DFT results

[r²SCAN+rVV10] Ba2AuP (No. 11): net spin moment = 0.00 Bohr magnetons per atom
[r²SCAN+rVV10] Cd4SiAs4 (No. 4), nonmagnetic calculation: heat of formation = -0.13 eV/atom